Simulation summary

crystal & case & theory & remark & result & observed \\
\hline
triclinic HfZrO$_{4}$(110)/Au(100) & - & r²SCAN+rVV10 & this method missed its lab check & static ε$_{zz}$ of the film (z along the normal) 19.7 & - \\
HgCdTe$_{2}$(100) [zincblende (110)]/CdTe(110), lattice match 2 & - & r²SCAN+rVV10 & not checked against measurements & valence-band offset (HgCdTe$_{2}$ minus CdTe) 0.20 eV; conduction-band offset (HgCdTe$_{2}$ minus CdTe) -0.67 eV & - \\
In_Si at the NiSi(101)/Si(111) interface & areal density 1.95 × 10¹⁴ cm⁻² & hybrid DFT (HSE06) & an idealized interface; the same calculation in r2SCAN failed its lab check & segregation energy from bulk Si -1.60 eV; E(solute at interface) − E(solute in bulk NiSi) -1.01 eV; impurity energy in bulk NiSi relative to bulk silicon -0.59 eV; ΔΦ$_{Bn}$ (doped − undoped) 0.12 eV & - \\
Pm-3n Mo3Ga(110) on R-3m KLuS2(10-14) & - & r²SCAN+rVV10 with HSE06 band edges & this method failed a lab check: a barrier's change between two metals on one substrate & E$_{c}$ − E$_{F}$ at the interface 0.82 eV; E$_{F}$ − E$_{v}$ at the interface 2.46 eV & - \\
GaAs(110)/AgIn$_{5}$Se$_{8}$(001) & - & r²SCAN+rVV10 with HSE06 band edges & - & valence-band offset (GaAs minus AgIn$_{5}$Se$_{8}$) 0.30 eV; conduction-band offset (GaAs minus AgIn$_{5}$Se$_{8}$) 0.42 eV & - \\
TmTl(110)/HfO$_{2}$(011) (Pbca) stack & - & r²SCAN+rVV10 with HSE06 band edges & this method failed a lab check: a barrier's change between two metals on one substrate; 4f levels left out & E$_{c}$ − E$_{F}$ at the interface 0.88 eV; E$_{F}$ − E$_{v}$ at the interface 5.13 eV & - \\
F-43m AlAs(110) on I-42d CuInSe2(110) & - & hybrid DFT (HSE06) & this method missed its lab check & conduction-band offset (AlAs minus CuInSe$_{2}$) 0.98 eV & - \\
a-Pr$_{0.9}$Sc$_{0.1}$O$_{1.5}$–GaN interface & - & DFT (r2SCAN) & a learned potential made the glass & mass density of the insulator 5.990 g/cc; ion-clamped dielectric constant of the insulator 4.099 & - \\
HoHg(110)/ErNiSb(110) & - & r²SCAN+rVV10 & this method failed a lab check: work of separation & interfacial work of separation 2.13 J/m² & - \\
CaBi$_{2}$–Si(111) interface & - & r²SCAN with HSE06 band edges & this method failed its lab check & E$_{c}$ − E$_{F}$ at the interface 0.80 eV; E$_{F}$ − E$_{v}$ at the interface 0.32 eV & - \\
Cmc21 Rb2S3(100) on Pca21 ZrO2(110) & - & r²SCAN+rVV10 with HSE06 band edges & - & valence-band offset (Rb$_{2}$S$_{3}$ minus ZrO$_{2}$) 2.86 eV; conduction-band offset (Rb$_{2}$S$_{3}$ minus ZrO$_{2}$) -0.25 eV & - \\
F-43m GaAs(100) on F-43m CuBr(100), fit 2 & - & r²SCAN+rVV10 & not checked against measurements & valence-band offset (GaAs minus CuBr) -0.66 eV; conduction-band offset (GaAs minus CuBr) -0.61 eV & the interface of GaAs with CuBr: valence band offset = 0.85 eV (in size, photoemission), conduction band offset = 0.74 eV (in size, photoemission) \\